DFT results

Within PBEsol ΔSCF on r2SCAN+rVV10 geometries, a surface Hf atom (bonded to 6 O, and to F of the adsorbate; 1.3 Å below the adsorbate-free surface's top heavy atom; one of 4 alike) beside the adsorbed product of the step WF6 → WF5* + F* on clean monoclinic HfO2(-111) surface (areal coverage of 0.76 per square nanometer) (remark: its lab check passed, but had no case like this; its calibration, in a metal, may not carry over; the product may have lower forms; less sure for a transition metal in a compound) is found to have a binding energy E_b of the hafnium 4f7/2 level with respect to the vacuum level of the surface without adsorbates (calibrated to one measured line) of 21.41 eV.